Simulation summary

| formula | case | functional | remark | stable charge state at the VBM of 4H-SiC [e] | stable defect charge in the n-type limit (E<sub>F</sub> = E<sub>CBM</sub>) of 4H-SiC [e] |
|---|---|---|---|---|---|
| O vacancy with added NH near the interface of nitrided SiO2 on the polar faces of 4H-SiC | nitrided a-SiO<sub>2</sub> on 4H-SiC(0001), Si face, interface 1, 0.9 Å into the SiO<sub>2</sub> | HISS | one site in one model; shallow levels aren't counted; the passivant doesn't stay bonded at the defect; includes a wider rearrangement of the stack; its rebonding leaves an atom further out short of a bond | 2 | -2 |